DFT results

Q: What does MACE-MPA-0 (machine-learned potential) give for Pb4TeSSe2 (I4/mmm, no. 139)?
A: The bulk modulus is 43 GPa.

Q: What does HSE06@PBE give for NaBiF6 (Fm-3m, no. 225)?
A: The theoretical band gap is 5.2 eV.